vdW-DF3-opt1 predicts that Ba substituting for La in La2BiS (R-3m) (1 in 14) (remark: doubtful: it includes the strain energy of another functional's geometry) has a substitution energy of 0.41 eV.
HSE gives orthorhombic La5PAs4(100) surface (Immm) (8.6 Å slab) an electron affinity of 3.10 eV.
WC predicts that the neutral As vacancy in tetragonal Ba4As (I4/m) (25-atom host supercell) has a density of states within about 0.4 eV of the Fermi level of 0.985 states/eV per atom.
HSE12 gives a two-dimensional crystal of triclinic LiCN4H2O (P-1) (1L nanosheet) an ionization energy of 6.61 eV.
GGA-PBEsol predicts that hexagonal UIrAl(10-10) surface (P-62m) (11.8 Å slab) has a work function of 3.18 eV.
GGA-PBEsol gives tetragonal Cs2TiClBr5 (I4mm) (remark: without LO-TO splitting) a top optical phonon of 315 cm-1.
rMS-RPBEl predicts that orthorhombic PtAgF4 (Fmmm) has a density of states within about 0.4 eV of the Fermi level of 1.025 states/eV per atom.
LDA gives tetragonal HfFe4Ge6(100) surface (I-42m) (9.1 Å slab) (remark: doubtful: it includes the strain energy of another functional's geometry) a surface energy of 2.45 J/m2.
r2SCAN+rVV10 predicts that SnGeZrF8 (Cm) has a calculated band gap of 4.50 eV.
LDA gives a two-dimensional crystal of trigonal InGaSSe (P3m1) (1L nanosheet) an electron affinity of 4.89 eV.
r²SCAN gives tetragonal Ag2ClBr(110) surface (I-42d) (10.6 Å slab) an ionization energy of 6.57 eV.
HSE predicts that the neutral Cs vacancy in tetragonal Cs2NbBr2I4 (I4/mmm) (36-atom supercell, referenced to the pure elements) (remark: doubtful: it includes the strain energy of another functional's geometry) has a defect formation energy of 2.99 eV.
PBEsol+SOC predicts that hexagonal Pd3Cu(0001) surface (P6_3/mmc) (4.4 Å slab) has a surface energy of 1.63 J/m2.
GGA-PBEsol gives the neutral At vacancy in rhombohedral Sr2CuO2At (R-3m) (42-atom host supercell) a net spin moment of the cell of 0.926 μB and a largest spin moment on one atom of 0.010 μB.
LDA predicts that the (100) surface of K2PdS2 (Immm) (9.0 Å film) (remark: doubtful: it includes the strain energy of another functional's geometry) has a surface energy of 0.99 J/m2.
r2SCAN+SOC predicts that Sb at the Ge position in orthorhombic Sc4GeTe3 (Cmmm) (sublattice concentration 1/4) (remark: doubtful: it includes the strain energy of another functional's geometry) has a substitution energy of -0.02 eV.
HSE gives tetragonal In2GaP2As (I-4m2) a calculated widest gap near the Fermi level of 1.189 eV and a calculated gap between filled and empty levels of 1.189 eV.
r²SCAN gives monoclinic MgCu2In2S5 (Cm) a mean electron mass of 0.14 m_e.
GGA-PBEsol gives the neutral Ti vacancy in cubic Sr2TiCrO6 (Fm-3m) (40-atom host supercell) a density of states within about 0.4 eV of the Fermi level of 0.196 states/eV per atom, a spin polarisation near the Fermi level of 86.20 %, a net spin moment of the cell of 4 μB and a largest spin moment on one atom of 1.435 μB.
SG4 predicts that Ge at the Bi position in a sheet of SnBiSbTe4 (sublattice concentration 1/4) (remark: doubtful) has a work function of 4.87 eV.
PET-OMat-S (machine-learned potential) predicts that Al12Co2Ni (C2/m) has a bulk modulus of 98 GPa.
r²SCAN gives a (11-20)-oriented slab of PtNiO2 (~7 Å thick, indexed on the ordered crystal's axes, outermost Ni replaced by Cr) a net moment of 0.44 μB/atom.
SevenNet-l3i5 (machine-learned potential) predicts that monoclinic IrBi2 (C2/m) has a shear modulus (Hill average) of 8.79 GPa, a Young's modulus (Hill average) of 24.60 GPa, a Poisson's ratio (Hill average) of 0.399, a longitudinal speed of sound in a polycrystal of 2.022 km/s, a transverse speed of sound in a polycrystal of 0.829 km/s and an elastic Debye temperature of 93.83 K.
As measured, FeB (Pnma) has a work function of 3.6 eV. r²SCAN predicts that the (100) surface of FeB (Cmcm) (8.5 Å film) (remark: doubtful) has a work function of 4.47 eV.
HSE predicts that hexagonal Fe6In2B (P-62m) has a volume of 14.0 Å³/atom.
HSE06+D3(BJ) predicts that monoclinic InGa3Te2S2 (Pm) (remark: doubtful: it includes the strain energy of another functional's geometry) has an energy of mixing from Ga2TeS and In2TeS in the R3m structure of 41.37 meV/atom.
N12 predicts that Ca at the Ba position (site 2 of 2) in 6H-BaFeO3 (P6_3/mmc) (sublattice concentration 1/6) (remark: doubtful: it includes the strain energy of another functional's geometry) has a substitution energy of 0.55 eV.
HSE03 gives the (100) surface of MgLaIrSi2 (I-4m2) (6.2 Å film) a work function of 3.71 eV.
HISS gives monoclinic Ta2VO6 (C2/m) a calculated widest gap near the Fermi level of 3.587 eV, a calculated gap between filled and empty levels of 3.587 eV and a largest spin moment on one atom of 2.472 μB.
LDA gives the (110) surface of YMoN3 (Pmc21) (12.1 Å film) an ionization energy of 6.26 eV.
GGA-PBEsol predicts that the neutral Ti vacancy in tetragonal TiTaGe (I4/mmm) (30-atom host supercell) has a density of states within about 0.4 eV of the Fermi level of 0.693 states/eV per atom.
SOGGA predicts that monoclinic LaBi3Fe4O12 (Pm) (remark: doubtful: the moment doesn't fit the electron count, so bands are partly filled on this k-mesh) has a largest spin moment on one atom of 3.408 μB.